Calculations on the reaction Si3H8(g) + H* → SiH3* + Si2H6(g) (exchange with a surface group; the molecule's Si atom gives one of its own H atoms to the leaving group, and takes the surface's) at a surface Si atom on H-covered Si(001)-2×1 (2.36 nm² cell) with RPBE//r2SCAN+rVV10 (remark: not checked against measurements) yield a pre-reaction adsorption energy, negative when bound of 0.44 eV, an energy of the separated products relative to the separated reactants of -0.07 eV, a reaction energy ΔE, separated reactants → adsorbed products (before desorption) of 0.19 eV and a desorption energy of the gas-phase product of -0.25 eV.